DFT results

Rb3Y2ScSe3S3 (Cm) / r2SCAN meta-GGA / ΔH_f -2.03 eV atom⁻¹